When the aqueous half-reaction [Cu(NO3)(H2O)5]⁺ + e⁻ ⇌ [Cu(NO3)(H2O)3] + 2 H2O (ligand, in any protonation state: nitrate) is calculated with ωB97M-V/SMD//B3LYP-D4 with no outer waters and a literature proton hydration energy (remark: this method missed its lab check; the method's mean absolute error on like measurements is 0.49 V), the standard electrode potential vs SHE is 0.66 V.
We ran rev-vdW-DF2 on SiHN(CH3)2/W(110) and found that its sum of net atomic Bader charges over the adsorbate is -0.44 e, its change in work function due to adsorption of one adsorbate per 1.14 nm² is -0.77 eV and its highest-frequency harmonic mode of the adsorbate is 2980 cm⁻¹.
We ran ωB97M-V//ωB97X-D3(BJ) on the gas-phase dissociative ionization e⁻ + MgH(NEtMe) → MgH⁺ + NEtMe + 2 e⁻ (remark: not checked against measurements) and found that its thermochemical threshold E_th(0 K) is 9.86 eV.
We ran BEEF-vdW on rescaled rev-vdW-DF2 geometries on one zirconium atom incorporated on the molybdenum sublattice of tetragonal MoSi2 at 3.1 Å below the silicon-terminated (112) face (remark: the same calculation in rev-vdW-DF2 missed its lab check on pure metals) and found that its Zr_Mo defect formation energy with chemical potentials from solid Zr and solid Mo is 0.75 eV and its segregation energy relative to the equivalent site 5.0 Å below the surface (negative if this site is favored) is -0.46 eV.
We ran r²SCAN-D4//ωB97X-D3(BJ) on the gas-phase reaction MoOF4 + Si(OSiH3)3 → MoOF3 + SiF(OSiH3)3 (second reactant: a molecular model of an E′ centre, which is a threefold Si with an unpaired electron; surface modeled: silica) (remark: not checked against measurements) and found that its ΔH_rxn at 298 K is -199.0 kJ/mol.
We ran HSE06 on r²SCAN geometries on an O atom (bonded to 1 Ga and 2 Zn; 3.72 Å from the defect) at interstitial H (charge +1; as a hydroxyl; nearest metals Zn at 2.3 Å, Zn at 2.4 Å, Ga at 2.5 Å, Zn at 2.5 Å and Zn at 2.6 Å) in amorphous Ga-Zn oxide (Ga:Zn = 1:2) (remark: such values missed their lab check; a learned potential made the glass) and found that its ¹⁷O quadrupolar coupling constant C_Q is 4.68 MHz.
We ran r²SCAN+rVV10 on (Y, Al) co-substituted perovskite CaTiO3 (6 Y on Ca sites and 6 Al on Ti sites per 8 formula units) (one quasi-random cell, stress-free, space group Pm) (remark: not checked against measurements) and found that its proportion of the valence band edge derived from oxygen states is 0.91, its proportion of the valence band edge derived from yttrium states is 0.06, its Ti character of the CBM is 0.83 and its O character of the CBM is 0.15.
We ran PBEsol on the band of the symmetric C-H stretch of CH3 bonded to Si (one mode per cell) at the reacting site after the step SiH3CH3(g) → SiH2CH3* + H* (at the two atoms of one dimer (bare Si and bare Ge)) on pristine Si(001)(2×1) (slab model with a cell area of 2.4 nm²) (remark: not checked against measurements; the product may have lower forms) and found that its infrared intensity per cell for polarization perpendicular to the surface is 0.0 km/mol.